First-principles data

An In atom (with a share of the trapped electrons; neighbours O at 2.08, 2.09 and 2.20 Å; nearest metal In at 2.75 Å; 2.76 Å from the defect) at interstitial H (charge -1; as a hydroxyl; nearest metals Zn at 2.4 Å, Ga at 2.4 Å, Zn at 2.5 Å, In at 2.7 Å and In at 2.8 Å) in InGaZnO4 in the amorphous phase was studied in r2SCAN meta-GGA (remark: a learned potential made the glass; metals trap two of the electrons, and in HSE06 such forms are almost never as stable as charge +1), where its change in atomic-sphere s occupancy Δns (same atom, with the defect minus without) equals 0.16.